DFT results

Crystal, System, Functional, Remark, Activation energy relative to the separately adsorbed reactants [eV]
step in which adsorbed CHCHCCHO and adsorbed O react to give adsorbed CHCHCCO and adsorbed OH on Rh(100), -, RPBE//rev-vdW-DF2, -, 1.49
"Ni(N,N,N',N'-tetramethylethylenediamine)Cl2* + B* → Ni(N,N,N',N'-tetramethylethylenediamine)Cl* + BCl* on Ni(111)", tmeda: tetramethylethylenediamine, r²SCAN+rVV10//rev-vdW-DF2, "the same calculation in rev-vdW-DF2 missed its lab check; the path may rise further; only an estimate, as no saddle converged", 0.05
step in which adsorbed CH3C(O)CHC(CH2)O and adsorbed O react to give adsorbed CH2C(O)CHC(CH2)O and adsorbed OH on Ir(100), -, optB88-vdW//rev-vdW-DF2, the same calculation in rev-vdW-DF2 missed its lab check, 0.87
reaction Ru(Me-amd)* + H* → Ru* + HMe-amd* on Al/Ru-terminated RuAl(110), "HMe-amd: N,N'-dimethylacetamidine, Me-amd: N,N'-dimethylacetamidinate", r²SCAN+rVV10//rev-vdW-DF2, "the same calculation in rev-vdW-DF2 missed its lab check; the saddle is only one stage's, and another may be higher; DFT didn't follow the whole path; the slab's lower magnetic state isn't used", 1.98
"surface reaction of adsorbed Si3H8 with adsorbed Br, giving adsorbed SiH3SiH2SiH2 and HBr, on Si-terminated tetragonal WSi2(112) carrying 6.4 pre-adsorbed Br per nm²", slab cell with a surface area of 1.24 nm², optB88-vdW//rev-vdW-DF2, "the same calculation in rev-vdW-DF2 missed its lab check on clean surfaces' barriers; the surface itself rearranges; the layer rearranges into a higher form than its reference, and a lower one may exist; the layer has a lower arrangement that the search missed; the barrier may be too high, as the path starts above the reactants' lowest state", 2.35
the reaction Ru(MeCp)2* + H* → Ru(MeCp)* + MeCpH* on Ru(0001) precovered with 10.1 H per nm², "1.59 nm² cell, MeCpH: 1-methylcyclopentadiene", optB88-vdW//rev-vdW-DF2, "the same calculation in rev-vdW-DF2 missed its lab check on clean surfaces' barriers; the search may have missed a lower arrangement of the layer; the path may rise further; only an estimate, as no saddle converged", 1.16
the reaction Ta(CH3O)4(NH)* + H* → Ta(CH3O)3(NH)* + CH3OH* on N-terminated ε-TaN(10-11), -, RPBE//rev-vdW-DF2, "only an estimate, as no saddle converged", 0.81
surface step SiH4* + F* → SiH3* + HF* on the Si-terminated Mo3Si(110) surface carrying 17.7 preadsorbed F per nm², slab cell with a surface area of 1.35 nm², RPBE//rev-vdW-DF2, "the surface itself rearranges; it may split as it lands; the layer rearranges into a higher form than its reference, and a lower one may exist; only an estimate, as no saddle converged", 2.68
AlCl3* + CuCl* -> AlCl4* + Cu* on Al/Cu-terminated θ CuAl2 (101), -, RPBE//rev-vdW-DF2, -, 0.71
surface step Si2H6* + Cl* → SiH3SiH2* + HCl* on the Si-terminated CoSi2(111) surface carrying 9.0 preadsorbed Cl per nm², slab cell with a surface area of 1.12 nm², optB88-vdW//rev-vdW-DF2, "the same calculation in rev-vdW-DF2 missed its lab check on clean surfaces' barriers; the surface itself rearranges; the layer rearranges into a higher form than its reference, and a lower one may exist; the barrier may be too high, as the path starts above the reactants' lowest state; may include a further rebuilding of the surface", 2.74
reaction TiCpCl3* + SiI3* → TiCpCl2* + SiClI3* on Si-terminated C49-TiSi2(021) (axes a < c < b), -, RPBE//rev-vdW-DF2, "an adsorbed state has a lower form, perhaps behind a barrier; the surface itself rearranges; an adsorbate has partly split; only an estimate, as no saddle converged; further bonds break past the saddle", 0.74
the reaction MoO2Br2* + H* → MoO2Br* + HBr* on Si-terminated tetragonal MoSi2(112) precovered with 7.3 H per nm², 1.24 nm² cell, optB88-vdW//rev-vdW-DF2, "the same calculation in rev-vdW-DF2 missed its lab check on clean surfaces' barriers; the surface itself rearranges; the layer rearranges into a higher form than its reference, and a lower one may exist", 1.36
the reaction Hf(NH)F4* + H* → Hf(NH)F3* + HF* on Hf/N-terminated HfN(100), -, RPBE//rev-vdW-DF2, "freeing the products takes more than this barrier; only an estimate, as no saddle converged; a reactant or product has no intact minimum", 2.94
surface reaction H2* + Cl* → HCl* + H* on the Si-terminated Mo5Si3(110) surface, -, RPBE//rev-vdW-DF2, -, 1.43
the reaction Zr(C2H5)F3* + H* → ZrF3* + C2H6* on Al-terminated D023-ZrAl3(110), -, r²SCAN+rVV10//rev-vdW-DF2, "the same calculation in rev-vdW-DF2 missed its lab check; the saddle is only one stage's, and another may be higher; DFT didn't follow the whole path", 0.79
reaction MoCp2Cl2* + BH2* → MoCp2Cl* + BH2Cl* on Mo(110), -, optB88-vdW//rev-vdW-DF2, the same calculation in rev-vdW-DF2 missed its lab check; further bonds break past the saddle, 1.05
elementary step Ti(CH3)Cl3* + AlCl3* → Ti(CH3)Cl2* + AlCl4* on Al-terminated Al3Ti(110), -, optB88-vdW//rev-vdW-DF2, the same calculation in rev-vdW-DF2 missed its lab check; further bonds break past the saddle, 0.84
reaction HfBr4* + Si* → HfBr3* + SiBr* on Si-terminated HfSi(210) (axes b < c < a), -, r²SCAN+rVV10//rev-vdW-DF2, the same calculation in rev-vdW-DF2 missed its lab check, 1.42
reaction H2* + I* → HI* + H* on Al-terminated Al3Ta(110) precovered with 6.5 I per nm², slab cell with a surface area of 1.4 nm², optB88-vdW//rev-vdW-DF2, "the same calculation in rev-vdW-DF2 missed its lab check on clean surfaces' barriers; the layer rearranges into a higher form than its reference, and a lower one may exist; an adsorbed state may be short-lived; the layer has a lower arrangement that the search missed; only an estimate, as no saddle converged", 1.15
the reaction Ni(tmeda)(C2H5)Cl* + H* → Ni(tmeda)Cl* + C2H6* on Al-terminated Ni2Al3(10-11), tmeda: tetramethylethylenediamine, r²SCAN+rVV10//rev-vdW-DF2, the same calculation in rev-vdW-DF2 missed its lab check; a bond is so stretched that an adsorbate may be little more than its pieces; a pose with a barely broken bond is lower, 1.69
"NbCl5* + Si* → NbCl4* + SiCl* on NbSi2(10-12) (Si termination, precovered with 13.7 Si per nm²)", slab cell with a surface area of 1.53 nm², optB88-vdW//rev-vdW-DF2, the same calculation in rev-vdW-DF2 missed its lab check on clean surfaces' barriers; a ligand has nearly left the adsorbed molecule; the surface itself rearranges; the layer has a lower arrangement that the search missed, 0.76
the reaction CH2C(O)CCHCHC* + O* → CHC(O)CCHCHC* + OH* on Pt(111), -, r²SCAN+rVV10//rev-vdW-DF2, the same calculation in rev-vdW-DF2 missed its lab check, 1.52
step in which adsorbed CH3NC(CH3)O and adsorbed O react to give adsorbed CH3C(O)NCH2 and adsorbed OH on Co(0001), -, rev-vdW-DF2, this method missed its lab check, 1.27
reaction MoH2Cp2* + H* → MoHCp2* + H2* on Mo/N-terminated β-Mo2N(001), -, r²SCAN+rVV10//rev-vdW-DF2, "the same calculation in rev-vdW-DF2 missed its lab check; an adsorbate's ring lies on the surface, and has nearly left its metal; only an estimate, as no saddle converged", 2.44
the reaction SiH4* + Cl* → SiH3* + HCl* on Si-terminated NiSi2(111) precovered with 9.5 Cl per nm², 1.15 nm² cell, RPBE//rev-vdW-DF2, "the surface itself rearranges; the barrier may be too high, as the path starts above the reactants' lowest state; the layer rearranges into a higher form than its reference, and a lower one may exist", 3.72
SiH4* + F* -> SiH3* + HF* on Si/Ti-terminated Ti5Si3 (0001), -, optB88-vdW//rev-vdW-DF2, "the same calculation in rev-vdW-DF2 missed its lab check; the program warned about an electronic state; a lower path, on which other bonds change too, may exist; a much lower path may exist", 3.09
the reaction Al(CH3)2* + CuCl* → Al(CH3)2Cl* + Cu* on Al/Cu-terminated η2-CuAl(001) (axes b < c < a), -, RPBE//rev-vdW-DF2, -, 0.28
reaction WH2Cp2* + H* → WH2(Cp)* + CpH* on W(110), -, r²SCAN+rVV10//rev-vdW-DF2, "the same calculation in rev-vdW-DF2 missed its lab check; an adsorbate's ring lies on the surface, and has nearly left its metal; the saddle is only one stage's, and another may be higher; the barrier may be far too high, as the path may not begin at the reactant's lowest pose; DFT didn't follow the whole path", 1.49
reaction Ti(N(CH3)2)3(Cp)* + H* → Ti(N(CH3)2)3* + CpH* on Si-terminated TiSi(210) (axes b < c < a), -, optB88-vdW//rev-vdW-DF2, "the same calculation in rev-vdW-DF2 missed its lab check; the path may rise further; a lower path, on which other bonds change too, may exist; an H atom lies under the surface at this top, so a lower path may exist; only an estimate, as no saddle converged", 0.91